Computed values

Nd2O2(CO3) (Cmcm) was studied in HSE06, where its density equals 5.82 g/cm³ and its energy above competing phases equals -37 meV/atom. In experiments on Nd2O2(CO3) (P63/mmc), the density is 5890 kg/m³, or 5.89 g/cm³.
KLiCdTe2 (No. 119) was studied in r²SCAN+rVV10, where its magnetic moment equals 0.0 μB per atom.
MgZn2Se3 (Cmc21) (temperature: 900, bands: hse06, carriers: electrons, doping: 19) was studied in AMSET without the carriers' screening of phonons (r²SCAN's bands fitted to HSE06's, with spin-orbit coupling), where its Seebeck coefficient with 10¹⁹ electrons per cm³ at 900 K by AMSET equals -219 μV/K, its peak power factor with electrons at 900 K by AMSET equals 4.5 μW/(cm K²), its peak power factor with electrons at 900 K by AMSET along the best axis equals 4.8 μW/(cm K²), its ratio of the best axis's peak power factor with electrons at 900 K by AMSET to the worst axis's at that doping equals 1.1 and its peak figure of merit with electrons at 900 K for an assumed lattice equals 0.32.
Within r²SCAN+rVV10, the (0001) surface of Sn5Te6 (R-3m) is found to have a surface energy of 0.2 J/m².